| crystal | space group | case | method | remark | result |
|---|---|---|---|---|---|
| GaAl3P4 | P-43m | rhenium dopant on a gallium site, an ordered alloy, in the growth that favours it most, with chemical potentials relative to the elements of -0.13 eV for Re and -0.39 eV for Ga | r2SCAN with HSE06 band edges | not checked against measurements | formation energy with Fermi level in mid gap 2.83 eV |
| diamond (C) | - | oxygen–vacancy pair (V_C–O_C), net spin 3 μB at charge -1 and 2 μB at charge -2 | HISS + one-dimensional multiphonon theory with HSE06 coupling | the spin is unsure; a lower electronic state was found; such values missed their lab check badly, and real capture can be far faster | direct multiphonon capture cross-section at 300 K (electron capture at charge -1) 4.5e-19 cm² |
| shorted metal-ferroelectric-metal structure of Pca2_1 Hf0.5Zr0.5O2(001) with O-terminated IrO2(100) as top and bottom electrodes | - | 8 cation planes thick, ordered alloy, rutile IrO2 strained to fit the film, abrupt single-domain model, polarization counted from cubic fluorite, with 1/2 O removed for each outermost cation at its top interface, polarized toward the top interface, at the interface that the polarization points away from | r2SCAN+rVV10 | not checked against measurements; an electrode reconstructed; the film became distorted at an interface; the film reconstructed here | areal density of contacts from the film's Hf to the electrode's Ir 6.3 per nm²; shortest length of contacts from the film's Hf to the electrode's Ir 3.05 Å; mean length of contacts from the film's Hf to the electrode's Ir 3.22 Å |
| O-deficient antipolar orthorhombic (Pbca) ZrO2 with 1.56% of the O sites vacant, uncompensated | - | clamped to the polar phase's (001) plane at -2% biaxial strain, in its own lowest orientation, Zr32O63 cell | HSE06 on r2SCAN+rVV10 geometries | not checked against measurements | energy relative to the polar Pca21 film -32.3 meV per formula unit |
| Co substituting for Al at the coincidence interface of Al-terminated θ-CuAl2(001) with TiN(001) | - | one solute atom per 0.72 nm², matched at 1:4 surface cells, rotated by 0°, TiN strained by 0.3% and 0.3% | r2SCAN | this method missed its lab check; an idealized interface, with no sites tried inside the TiN | Rice-Wang change in the work of separation per solute atom (negative if embrittling) (solute on the CuAl2 fracture surface) 0.52 eV; change in the work of separation per area (solute on the CuAl2 fracture surface) 0.12 J/m² |
| amorphous In-Zn oxide (In:Zn = 1:2) | - | In atom (bonded to 4 O and 2 H; to 4 O without the defect; 1.82 Å from the defect) at an O vacancy holding two H (charge 0; as two H on metals; the missing O was bonded to 1 In and 3 Zn; nearest metals Zn at 1.8 Å, In at 1.8 Å, Zn at 2.2 Å, Zn at 2.7 Å and In at 3.2 Å) | r2SCAN | not checked against measurements; a learned potential made the glass; with the core hole its sign may differ | initial-state In 1s binding-energy shift (relative to its element's mean in the defect-free film) 0.11 eV; initial-state In 1s binding-energy shift (relative to the same atom without the defect) -0.28 eV |
| Ti diffusion along the coincidence interface of Mo(110) with β-Si3N4(0001) | - | matched at 15:2 surface cells, rotated by 19.5°, Si3N4 strained by 3.6% and 1.5% | r2SCAN | this method missed its lab check; an idealized interface | energy of the substitutional Ti above the most stable state of Ti there 0.00 eV; energy of the pair of substitutional Ti and a vacancy on Mo sites above the most stable state of Ti there 0.73 eV; energy of the Ti interstitial or interstitialcy above the most stable state of Ti there 0.48 eV |
| zinc-blende BN | - | carbon dopant on a nitrogen site, net spin 0 μB at charge +1 and 1 μB at charge 0 | HSE06 | such values missed their lab check | effective phonon energy (charge +1, along the +1/0 configuration coordinate) 75 meV; relaxation energy (charge 0, from the geometry of charge +1) 1.02 eV; Huang Rhys factor (charge 0, from the geometry of charge +1) 9.9; effective phonon energy (charge 0, along the +1/0 configuration coordinate) 97 meV; emission width at 0 K (electron capture at charge +1) 0.77 eV |
| alpha-quartz SiO2 | P3221 | C on Si's site next to interstitial Li, charge 0, spin 1/2, about C1 symmetry, nucleus: Si with 4 O at 1.60 to 1.66 Å, 2.69 Å from the atom with the most spin | r2SCAN on HSE06 geometries | the isotropic part lacks core polarization | isotropic ²⁹Si hyperfine coupling a -13.5 MHz; axial ²⁹Si hyperfine coupling b (A∥ = a + 2b) -1.71 MHz |
| 2H-MoS2 (P63/mmc) with Fe on 4.17% of the Mo sites (7.7×10²⁰ cm⁻³) | - | bulk layered crystal, periodic array of neutral dopants, at the undoped r2SCAN+rVV10 lattice, site symmetry mm2, no spin-orbit coupling | r2SCAN on r2SCAN+rVV10 geometries | not checked against measurements; another form is close in energy, and other methods may prefer it; one dopant per cell can't show mixed charge states | number of free carriers per dopant in the host's bands 0.00 |
| inward diffusion of N at the Si-terminated C49-TiSi2(021) surface | - | axes a < c < b, the most weakly bound atom of an adsorbed layer of 4.9 N atoms/nm² (4 per cell), with the others left on the surface, from its most stable site up to 2.37 Å deep to that 2.37 to 4.73 Å deep | rev-vdW-DF2 | not checked against measurements; the real surface would probably be partly covered by its own adatoms | overall barrier (without zero-point energy) 2.66 eV; zero-point correction to the barrier -0.02 eV; rate prefactor (300 °C) 6.1e+12 s⁻¹ |
| otherwise bare Si(001)-(2×1) | - | reaction CH3* + H* → CH4(g) (recombinative desorption) at facing atoms of two dimer rows (Ge-CH3 and Ge-H), 2.36 nm² cell | rev-vdW-DF2//r2SCAN+rVV10 | r2SCAN+rVV10 missed its lab check on barriers; a bare dimer is flat rather than buckled in some state; a state with two lone dangling bonds may have a lower, spin-polarized form; its electronic state is in doubt | reverse barrier (from the adsorbed products) 0.99 eV |
| oxygen vacancy in amorphous In–Ga–Zn–O (In:Ga:Zn = 3:1:1) | - | - | HSE06 | a learned potential made the glass; not checked against measurements | standard deviation over samples of the long-range migration barrier from the deepest site (charge +2) 0.29 eV |
| AbC AcB-stacked antiparallel heterobilayer of MgBr2 on ZrSe2 | - | sites lettered from the bottom, anions in capitals, strained to a common lattice | r2SCAN+rVV10 | not checked against measurements | valence band maximum relative to the vacuum above (at Γ) -5.910 eV; share of the valence band maximum on layer 1 from the bottom 100 %; share of the valence band maximum on layer 2 from the bottom 0.00 %; conduction band minimum relative to the vacuum above (at M) -5.037 eV; share of the conduction band minimum on layer 1 from the bottom 100 %; share of the conduction band minimum on layer 2 from the bottom 0.00 % |
| gaseous MgCl(SH) | - | name: chloro(sulfanyl)magnesium | G0W0@ωB97X-D3(BJ)//ωB97X-D3(BJ) | - | binding energy of occupied level 1 (counted from the highest, with levels of like energy grouped) 9.9 eV |
| the reaction cyclo[CH(SiCl3)CHCHCHCH]* → cyclo[CH(SiCl2)CHCHCHCH]* + Cl* on Mo/Si-terminated tetragonal MoSi2(110) | - | - | harmonic transition-state theory on RPBE//rev-vdW-DF2 | the barrier may be far too high, as the path may not begin at the reactant's lowest pose; DFT didn't follow the whole path; the saddle is mainly another motion than the bond's breaking | log10 of the forward rate constant in s⁻¹ (200 °C) 0.4; log10 of the forward rate constant in s⁻¹ (300 °C) 2.4; log10 of the forward rate constant in s⁻¹ (400 °C) 3.9; log10 of the backward rate constant in s⁻¹ (300 °C, per site at unit coverages) -5.4; log10 of the reaction probability per collision from the gas (300 °C) -14.7 |
| In_i in amorphous Ni50Zr50 | - | relaxed from the largest voids, mean over sites | r2SCAN | not checked against measurements; a learned potential made the glass | solution energy (against bulk In) -0.11 eV; solution energy at the easiest hop's saddle (against bulk In) 1.15 eV |
| interstitial H in a non-crystalline In-Ga-Zn mixed oxide (In:Ga:Zn = 4:1:1 by moles of metal) | - | 174-atom sample no. 6 | HSE06 (relaxed in HSE06) + transition-state theory with r2SCAN prefactors | a learned potential made the glass; the activation energy is too high, to judge by measurements | log10 of the diffusivity's Arrhenius prefactor in cm²/s (charge +1, 100 to 400 °C) 0.4 |
| hydroxylated w-ZnO(0001) with a bridging OH coverage of 5.6 nm⁻² | - | O atom (in C2H7GaNO; bonded to H and Ga) of the adsorbed product of the step O-Ga(NMe2)2* + H2O → O-Ga(NMe2)(OH)* + HNMe2 (earlier: Ga(NMe2)3 monomer binds at O-H and loses NMe2 as HNMe2), coverage 0.92 per nm² | HSE06 ΔSCF on r2SCAN+rVV10 geometries | not checked against measurements; the slab has an unscreened polarization field; the product may have lower forms | core-level O 1s binding-energy shift (relative to O bonded to 2 H in gaseous H2O) -5.58 eV |
| ZnEt2 on the adsorbate-free Nb(110) surface | - | coverage 0.81 per nm², intact | r2SCAN+rVV10 | at best metastable, as a reacted form is lower in r2SCAN+rVV10 | shortest bond from adsorbate Zn to surface Nb 2.71 Å; shortest bond from adsorbate C to surface Nb 2.31 Å; shortest bond from adsorbate H to surface Nb 2.14 Å; largest change in Zn-C bond length on adsorption 0.262 Å; largest change in C-H bond length on adsorption 0.047 Å; largest change in C-C bond length on adsorption -0.011 Å |
| α-Al2O3 | - | germanium–fluorine defect pair (Ge_Al–F_O), charge -1, spin 1/2, about C1 symmetry, nucleus: Al with 6 O at 1.87 to 2.03 Å, 3.03 Å from the atom with the most spin | r2SCAN on HSE06 geometries | this charge is never the stable one | quadrupole coupling eQVzz/h of ²⁷Al 3.07 MHz; net spin on the atom (in its Voronoi cell) 0.045 electrons |
| [TeF2(OH)3]⁻(aq) | - | distorted square pyramidal, singlet | B3LYP-D4/C-PCM with no outer waters | - | O-H bond length of the most positive H 0.974 Å; zero-point energy 108.0 kJ/mol; coordination number of Te 5 |
| gaseous AlMe(OH2) | - | name: aqua(methyl)aluminium | binary-encounter-Bethe (BEB) theory on G0W0 levels//ωB97X-D3(BJ) | this method missed its lab check | peak total electron-impact ionization cross section 10.4 Å² |
| formation of [Zr(C6H5O)(OH)(H2O)6]²⁺ from [Zr(OH)2(H2O)6]²⁺ and C6H6O in aqueous solution with release of H2O | - | ligand, in any protonation state: phenolate | PBE0-D3(BJ)/SMD//B3LYP-D4 with 12 explicit outer waters | not checked against measurements, and ωB97M-V/SMD's mean absolute error on binding constants is 2.5 log units | log10 of the equilibrium constant at 25 °C 2.0 |
| an extra Pt atom in amorphous Ta50C25N25 | - | relaxed from the largest voids, mean over sites | PBEsol on r2SCAN geometries | the same calculation in r2SCAN missed its lab check; a learned potential made the glass; other atoms move most in some hops; the glass settled further at some sites; single hops understate the barrier to diffusion | barrier of the easiest single hop 1.63 eV |
| initially bare Al(100), after adsorbing 6.3 I per nm² | - | reaction I(g) → I(surface), 1.27 nm² cell | rev-vdW-DF2//r2SCAN+rVV10 | r2SCAN+rVV10 missed its lab check; a rebuilt layer, which a real surface needn't reach | mean reaction energy (from zero up to this coverage) -2.61 eV |
| HfZrO4 | Pc | fluorine–aluminum defect pair (F_O–Al_Hf), polar orthorhombic phase, Hf and Zr in alternate (001) planes, charge +1, spin 1/2, on the O site with 2 Hf and 1 Zr at a mean 2.11 Å, about C1 symmetry, nucleus: F with 1 Hf at 2.08 Å and 1 Zr at 2.21 Å, part of the defect, 2.61 Å from the atom with the most spin | HSE06 | a lower, rearranged state exists; in a test radical the isotropic part was over 25% off the all-electron value | isotropic ¹⁹F hyperfine coupling a 3.68 MHz; axial ¹⁹F hyperfine coupling b (A∥ = a + 2b) 12.7 MHz |
| shorted metal-ferroelectric-metal structure of Pca2_1 Hf0.5Zr0.5O2(001) with Ti-terminated TiN(111) as top and bottom electrodes | - | 8 cation planes thick, ordered alloy, rock-salt TiN strained to fit the film, abrupt single-domain model, polarization counted from cubic fluorite, with 1/6 O removed for each outermost cation at its top interface, at the top electrode | PBEsol with a finer k-mesh on r2SCAN+rVV10 geometries | the same calculation in r2SCAN+rVV10 missed its lab check; a band edge is near the Fermi level in r2SCAN+rVV10, so carriers may spill into the film; electrons in the film probably pin an interface's barrier; includes any change in the interface's bonding | change in the electron barrier on polarization switching (pointing away from the electrode minus toward it) 0.47 eV |
| a-InZnO (In:Zn = 1:1) | - | In atom (bonded to 6 O; 2.49 Å from the defect) at interstitial H (charge -1; as a hydroxyl; nearest metals In at 2.5 Å, In at 2.7 Å, In at 2.8 Å, In at 2.8 Å and In at 3.1 Å) | LAK on r2SCAN geometries | such values missed their lab check, which had only other elements; a learned potential made the glass; it may ionize in a larger cell; metals trap two of the electrons, and in HSE06 such forms are almost never as stable as charge +1 | quadrupole coupling C_Q of ¹¹⁵In 187 MHz |
| O vacancy with 2 N in place of 2 O beside it near the interface of orthorhombic Hf0.5Zr0.5O2(100) on amorphous Al2O3 | - | 0.7 Å into the amorphous Al2O3 from interface 1 | HSE06 | one site in one model | net spin moment (charge state -2) 0.00 μB |
| Ge(110) with a monolayer of H (one on each outermost Ge atom) | - | etch step (*Ge)Ge(OH)3 + H2O(g) → *GeH + Ge(OH)4(g) (H2O breaking the last Ge-Ge back bond; once the site has reacted with 2 H2O), 1.36 nm² cell | r2SCAN+rVV10 | its k-points omit Γ, so the gap may be too wide | computed gap of the thin slab with its surface states (before the step) 1.72 eV |
| ZrCp(NMe2)3 adsorbed on aminated monoclinic HfO2(001), with 3.8 bridging NH2 and 3.8 bridging OH per nm² | - | coverage 0.95 per nm², intact | ωB97M-V//r2SCAN+rVV10 | not checked against measurements; the surface is metastable, as it has a lower form | adsorption energy (negative if bound) -1.20 eV |